DFT results

* Ba$_{4}$Ti$_{3}$O$_{10}$ (space group No. 42): HSE06 calculated minimum vertical gap between the valence and conduction bands 4.08 eV
* Hg$_{2}$GeO$_{4}$ (space group No. 70): G0W0 with spin-orbit coupling calculated band gap 2.7 eV
* LiWO$_{2}$N (space group No. 9): r²SCAN+rVV10 volume per atom 10 Å³ per atom
* NbSF$_{3}$ (space group No. 44): r2SCAN clamped-ion permittivity ε$_{∞}$ computed with the r2SCAN functional 2.97
* YPtP (space group P-6m2): r2SCAN ρ 9.17 g/cc, formation energy ΔE$_{cp}$ relative to the most competing phases -73 meV/atom, DOS(E$_{F}$) 0.36 per eV per atom
* CaTiOF$_{4}$ (space group No. 9): r2SCAN magnetization M 0.0 μB per atom
* Be$_{2}$SiC$_{2}$ (space group No. 137): PBEsol average linear CTE at 300 K from full quasi-harmonic PBEsol calculations 6.7 ppm/K, magnitude ratio of negative to positive mode contributions to the CTE at 300 K (PBEsol) 0.0 %
* MoH (space group No. 131): r2SCAN ρ 8.55 g/cc, formation energy ΔE$_{cp}$ relative to the most competing phases 183 meV/atom, DOS(E$_{F}$) 0.49 per eV per atom